At the B3LYP-D4/C-PCM with no outer waters level, [Rh(NH₃)₃(H₂O)₃]3+ in water (octahedral, spin multiplicity 1) shows a bond length from Rh to ammonia of 2.033 Å and a bond length from Rh to water of 2.104 Å.